* PbNiCu2 (Fm-3m, no. 225): r²SCAN+rVV10 formation energy per atom 0.30 eV per atom
* Ca6PSbCl6 (P4/mmm, no. 123): GGA-PBEsol formation energy per atom -1.98 eV per atom